Computed values

Within MACE-MPA-0 (machine-learned potential), CaF2-type nickel disilicide (+1.2% equibiaxial strain in (001)) (remark: without LO-TO splitting) is found to have a highest zone-center phonon of 279 cm-1.
Within LDA, TlGaPAs [No. 25] (-1% uniaxial strain parallel to [001]) (remark: without LO-TO splitting) is found to have a highest zone-center phonon of 331 cm-1.
Within r²SCAN, SrCuP [No. 194] (remark: without LO-TO splitting) is found to have a highest zone-center phonon of 263 cm-1.
Sn4Pb9Si3 [No. 156] was studied in MACE-MPA-0 (machine-learned potential) (remark: without LO-TO splitting), where its highest zone-center phonon equals 265 cm-1.